DFT results

| crystal | symmetry | method | result |
|---|---|---|---|
| Ba$_2$BiSb$_3$S$_8$ | #8 | MACE-MPA-0+D3(BJ) (machine-learned potential) | lowest optical phonon at the zone centre (negative if imaginary) -85.44 cm⁻¹ |
| C$_5$H$_4$N$_2$O$_3$S$_2$ | #2 | mTASK | calculated band gap 3.10 eV |